Formula; Case; Method; Breaking ruthenium–fluorine bond distance [Å]; MBO of the breaking Ru–F bond; Breaking silicon–hydrogen bond distance [Å]; MBO of the breaking Si–H bond; Length of the forming Ru–H bond [Å]; Mayer bond order of the forming Ru-H bond
gas-phase ligand-exchange TS for RuOF4 + SiH(CH3)3 → RuH(O)F3 + SiF(CH3)3; S = 0 pathway; ωB97X-D3(BJ); 1.98; 0.54; 1.62; 0.42; 1.76; 0.46